Simulation summary

MgYIr2Ga2 [P-3m1] / BLYP / electronic DOS in a window of about ±0.2 eV centered on the Fermi energy 0.298 states/eV per atom
Au2In [Cmcm] / DFT-LDA / electronic DOS in a window of about ±0.2 eV centered on the Fermi energy 0.318 states/eV per atom
Ta2Pd [I4/mmm] / r2SCAN meta-GGA / electronic DOS in a window of about ±0.2 eV centered on the Fermi energy 0.867 states/eV per atom / mean Fermi speed 4.048 10⁵ m/s
Zr2Au3 [P4/nmm] / LDA (VWN) / electronic DOS in a window of about ±0.2 eV centered on the Fermi energy 0.476 states/eV per atom